Computed values

DFT-PBEsol predicts that the (100) surface of TiPtSi2 [Pmn21] (4.0 Å film) (remark: doubtful: the reference from which the result counts may be unsound) has a surface energy γ of 1.4 J m-2. r²SCAN+SOC gives a (010) slab of Al3PtRhRu [Amm2] (t_film = 6.2 Å) (remark: doubtful: it includes the strain energy of another functional's geometry) a surface energy γ of 2.2 J m-2. DFT-r2SCAN predicts that a (11-20) slab of Al2In3P4Sb [R3m] (t_film = 6.2 Å) has a surface energy γ of 0.8 J m-2. DFT-r2SCAN gives a (11-20) slab of O12Ti6W [R-3] (t_film = 9.0 Å) a surface energy γ of 1.2 J m-2. DFT-PBEsol predicts that a (010) slab of ordered Hf0.25Ti1.75N [Imm2] (t_film = 6.9 Å) has a surface energy γ of 2.5 J m-2. SevenNet-0 (machine-learned potential) gives a (001) slab of CrW2 [I4/mmm] (t_film = 13.7 Å) a surface energy γ of 5.0 J m-2. DFT-HSE06 predicts that a (001) slab of Cr2S4Zr [C2/m] (t_film = 5.4 Å) (remark: doubtful: it includes the strain energy of another functional's geometry) has a surface energy γ of 0.5 J m-2. DFT-r2SCAN gives the (100) surface of Ag2GeSTe2 [Cmc21] (13.0 Å film) a surface energy γ of 0.1 J m-2.